According to B3LYP-D4/C-PCM with no outer waters, [Ca(C6H6O7)(H2O)5](aq) (dodecahedral, singlet, ligand bound by 1 alcohol OH and 2 carboxyl O, protonated at carboxyl O and coordinated alcohol O; ligand, in any protonation state: citrate) has a shortest distance from Ca to a coordinated carboxyl O atom of 2.366 Å, a longest Ca–O(carboxyl) bond length of 2.421 Å, a bond length from Ca to the ligand's alcohol OH of 2.523 Å, a shortest Ca–OH2 bond length of 2.424 Å and a length of the longest calcium–water bond of 2.559 Å.